First-principles data

LiMgInMo3O12 (space group P-1, #2) | r2SCAN | C11: 135 GPa | C12: 41.7 GPa | C13: 33.0 GPa | C22: 109 GPa | C23: 54.9 GPa | C33: 97.9 GPa
Nb3RhIr2 (space group P4/mmm, #123) | r2SCAN | unscreened Drude ħω_p: 7.36 eV | minimum principal-axis bare plasma energy ħω_p,min: 6.84 eV | lowest bulk plasmon energy: 12.84 eV | solar absorptance at zero transmittance: 35 % | daylight transmittance of a 10 nm film: 12 % | hyperbolic window width: 0.00 eV